Computed values

formula & symmetry & method & result \\
\hline
Zn₂SnGeO₆ & R3, no. 146 & r²SCAN & CBM effective mass 0.24 m0 \\
magnesium selenate (MgSeO₄) & Cmcm, no. 63 & mBJ & directionally averaged hole effective mass (harmonic mean) 2.540 m0 \\